First-principles data

r2SCAN+rVV10 shifted to the HSE06 gap gives K<sub>3</sub>YSb<sub>2</sub>Te<sub>6</sub> (C2/m) a n(589 nm, E ⊥ ab) of 3.47, a n (E ∥ a, λ = 589 nm) of 6.17 and a n<sub>b</sub>(589 nm) of 6.22. r2SCAN shifted to the HSE06 gap predicts that Ag2MnSnS4 (Pmn21) has a n (E ∥ a, λ = 589 nm) of 2.66, a n<sub>b</sub>(589 nm) of 2.76 and a refractive index along the c axis at 589 nm of 2.80. r2SCAN shifted to the HSE06 gap gives InAsF<sub>6</sub> (R-3) an index of refraction at 589 nm for light polarized perpendicular to the c-axis of 1.65 and a refractive index along the c axis at 589 nm of 1.66. r2SCAN shifted to the HSE06 gap gives RaWO<sub>4</sub> (I4<sub>1</sub>/a) an index of refraction at 589 nm for light polarized perpendicular to the c-axis of 1.90 and a refractive index along the c axis at 589 nm of 1.88.